{"compound": "calcium rhodium gallium boride Ca₂Rh₅GaB₂", "space_group": "P4/mbm", "method": "r2SCAN", "2p orbital population per B atom (occupied states)": 2.4, "DOS-weighted average of E − EF over occupied B 2p states [eV]": -4.07}
{"compound": "MnCo₅Ga₆ intermetallic", "space_group": "Immm", "method": "r2SCAN", "net spin moment [μ_B/atom]": 0.00}
{"compound": "yttrium manganese chromium oxide YMnCrO₅", "space_group": "P2₁/c", "method": "r²SCAN+U", "calculated direct band gap [eV]": 0.39}
{"compound": "Ba4Ir3NbO12", "space_group": "R-3m", "method": "HSE06", "calculated direct band gap [eV]": 1.63, "calculated band gap in the presence of spin-orbit coupling [eV]": 1.12, "calculated lowest direct bandgap including spin-orbit interaction [eV]": 1.34}